InAlSbBi (space group R3m), neutral In-on-Sb antisite, 28-atom supercell
functional: DFT (LDA)
calculated gap between filled and empty levels: 0.000 eV

In2Ga2Se3Te (space group P3m1), Sb replacing Te, substituted fraction x = 1/4
functional: PBE+D4
remark: doubtful: the moment doesn't fit the electron count, so bands are partly filled on this k-mesh
net spin moment of the cell: 0.666 μB
largest spin moment on one atom: 0.316 μB

zirconium ditelluride (space group P-3m1), neutral interstitial H, supercell of 27 atoms, under tellurium-rich conditions
functional: DFT (LDA)
remark: doubtful: it includes the strain energy of another functional's geometry
formation energy: 0.16 eV

MgZn3O4 (space group P3m1), (11-20) surface, 8.1 Å film
functional: PET-OMat-S+D3(BJ) (machine-learned potential)
surface energy: 1.34 J/m2

face-centered cubic silver(111), 12.0 Å thin film
functional: DFT-PBE
surface energy: 0.72 J/m2
experiment: Ag (Fm-3m): mean surface energy = 1.14 J/m²

Zn4Se2TeS (space group I-42m), neutral interstitial Ar, 32-atom supercell, referenced to the pure elements
functional: DFT-r2SCAN
formation energy: 3.90 eV

CaH4CdO4, neutral H vacancy (site 1 of 2) in a sheet, 20-atom cell
functional: HSE06@PBE
remark: doubtful
calculated widest gap near the Fermi level: 2.339 eV

FeCoNi (space group Imm2), (010) surface, 5.3 Å film
functional: DFT-PBE
remark: doubtful: it includes the strain energy of another functional's geometry
surface energy: 2.37 J/m2

Ga5P2N2As (space group Cm)
functional: DFT-PBE
volume: 17.2 Å³/atom

HfSnS2Se2 (space group P2/m), freestanding sheet, 3-layer-thick film
functional: PBE+D3(BJ)
mean distance to the nearest neighbour: 2.600 Å
height between the outermost atoms: 15.34 Å
mean spacing of the layers: 6.026 Å

PWO (space group C2/c), neutral interstitial O, 24-atom supercell
functional: DFT (LDA)
largest shift of a host atom: 1.018 Å

BN (space group P-6m2), sheet, 2 layers
functional: rVV10
mean distance to the nearest neighbour: 1.454 Å
height between the outermost atoms: 3.353 Å
mean spacing of the layers: 3.353 Å